First-principles data

A (010)-oriented surface of GaSc₄N₅ [Immm, orthorhombic] (4.5 Å film) was studied in SCAN+rVV10 (remark: doubtful: it includes the strain energy of another functional's geometry), where its E_surf equals 1.34 J/m².
The (100) surface of TiPd7 [I4/mmm] (9.7 Å film) was studied in PBEsol, where its E_surf equals 2.03 J/m².
Within HSE06, a (100)-oriented surface of IrZrP [Pnma, orthorhombic] (6.5 Å film) (remark: doubtful: it includes the strain energy of another functional's geometry) is found to have an E_surf of 2.52 J/m².
Within PBEsol, a (100)-oriented surface of NiCr₂B₂ [Immm, orthorhombic] (10.6 Å film) is found to have an E_surf of 4.16 J/m².